Calculated properties

Task: estimate the r2SCAN meta-GGA result for an O vacancy near the interface of amorphous Y2O3 on amorphous SiO2 (4.3 Å into the amorphous Y2O3 from interface 1, at a site bonded to 3 Y) (remark: one site in one model; shallow levels aren't counted; a lower structure may be missing).
Answer: most stable defect charge state with the Fermi energy at the amorphous Y2O3 valence-band edge 2 e and stable defect charge for the Fermi level at the bottom of the conduction band of amorphous Y2O3 0.00 e